Compound, Symmetry, Case, Theory, Result
GeSiO4, P3121, -, r2SCAN, mass density 3.50 g cm⁻³; ΔE vs. competing phases 49 meV per atom; cohesive energy of the solid 5.66 eV per atom
olivine-type Ca2SiS4, -, -, r²SCAN+rVV10, mass density 2.30 g cm⁻³; ΔE vs. competing phases -33 meV per atom; cohesive energy of the solid 4.86 eV per atom
Ag2AuBr6, P-1, -, r2SCAN, mass density 5.17 g cm⁻³; ΔE vs. competing phases 37 meV per atom; cohesive energy of the solid 2.19 eV per atom
Sc2FeRh5B2, P4/mbm, -, r2SCAN, mass density 8.65 g cm⁻³; ΔE vs. competing phases -52 meV per atom; cohesive energy of the solid 6.04 eV per atom; DOS at EF 0.27 per eV per atom
MgTa7W8, P-43m, no spin, r2SCAN, mass density 17.05 g cm⁻³; cohesive energy of the solid 7.53 eV per atom; DOS at EF 0.567 per eV per atom
Gd(SeO3)Cl, Pnma, -, r2SCAN, mass density 4.61 g cm⁻³; ΔE vs. competing phases -48 meV per atom; cohesive energy of the solid 4.91 eV per atom
Rb2PtC2, P-3m1, -, r²SCAN+rVV10, mass density 5.05 g cm⁻³; ΔE vs. competing phases -34 meV per atom; cohesive energy of the solid 4.77 eV per atom
Be35ReO36, P3m1, -, r2SCAN, mass density 3.50 g cm⁻³; cohesive energy of the solid 6.18 eV per atom